{"formula": "Ti₄CaSrBa₂O₁₂", "sg": "Imm2, #44", "xc": "LDA", "remark": "doubtful: the cell and its end members may not have kept one structure", "ΔH_mix relative to BaSrTi₂O₆ (Cm) and BaCaTi₂O₆ (Cm) [meV per atom]": 1.178}